Simulation summary

La2Ti2O7 pyrochlore(111) surface by r²SCAN (remark: may be polar) → surface formation energy 1.14 J/m²
GeAs2S6 [R3], (10-11) surface by r²SCAN+rVV10 → surface formation energy 0.30 J/m²
BaLa2O4(112) surface [Cmce] by r²SCAN → surface formation energy 0.44 J/m²
Pt2Si [I4/mmm], (213) surface by PBEsol → surface formation energy 1.65 J/m²
KSr6(21-31) surface [R-3] by r²SCAN → surface formation energy 0.31 J/m²
Mg5Ag(113) surface [Amm2] by r²SCAN → surface formation energy 0.76 J/m²
Ti2Sn [P63/mmc], (11-20) surface by r²SCAN+rVV10 → surface formation energy 1.67 J/m²
LiMg3Zn(151) surface [Cmcm] by r²SCAN → surface formation energy 0.77 J/m²
ZnGa10O16(0001) surface [R3m] by r²SCAN → surface formation energy 0.87 J/m²
LiCuF2(11-20) surface [R-3m] by r²SCAN → surface formation energy 0.44 J/m²
PrRh3B(110) surface [Pm-3m] by r²SCAN → surface formation energy 1.98 J/m²
Sr6Sb3O(131) surface [Cmc21] by r²SCAN+rVV10 → surface formation energy 0.53 J/m²
Ag3Au5(111) surface [Cmmm] by r²SCAN → surface formation energy 1.02 J/m²
Mn12Ge5(10-17) surface [R32] by r²SCAN → surface formation energy 1.40 J/m²
YBe2B4O8(BO3) [Pna21], (100) surface by r²SCAN → surface formation energy 1.21 J/m²
KTiPSe5(20-1) surface [C2/m] by r²SCAN+rVV10 → surface formation energy 0.16 J/m²
Mg2CdZnS4(120) surface [Pmn21] by r²SCAN → surface formation energy 0.54 J/m²
Ni2Ru(012) surface [Immm] by r²SCAN → surface formation energy 2.45 J/m²
huntite-type YGa3(BO3)4(10-11) surface by r²SCAN+rVV10 → surface formation energy 1.10 J/m²
AcGe2 [I41/amd], (112) surface by r²SCAN → surface formation energy 0.64 J/m²
CaGa2SnAs4(102) surface [I-42m] by r²SCAN+rVV10 → surface formation energy 0.62 J/m²
InAsO3(12-32) surface [R3m] by r²SCAN → surface formation energy 0.84 J/m²
Tl2Cu2SnTe4(120) surface [Fmm2] by r²SCAN+rVV10 → surface formation energy 0.39 J/m²
SrYGa3O7(131) surface [Cmm2] by r²SCAN+rVV10 → surface formation energy 1.23 J/m²
MnFe3Si4(11-20) surface [R3] by r²SCAN → surface formation energy 1.98 J/m²
hexagonal tungsten bronze-type AlF3(010) surface by r²SCAN → surface formation energy 0.89 J/m²
Zn2TeS(40-1) surface [Cm] by r²SCAN (remark: may be polar) → surface formation energy 0.45 J/m²
CaAg3Ga2 [Cmmm], (001) surface by r²SCAN → surface formation energy 1.04 J/m²
BaGdCl5(111) surface [C2/c] by r²SCAN (remark: perhaps lowered by a distortion) → surface formation energy 0.29 J/m²
Rh4Zn3Sb [Im-3m], (211) surface by r²SCAN → surface formation energy 1.79 J/m²
Y5HfIr6 [Cmmm], (100) surface by r²SCAN → surface formation energy 1.55 J/m²
SrPtZn(101) surface [Pnma] by LDA → surface formation energy 0.78 J/m²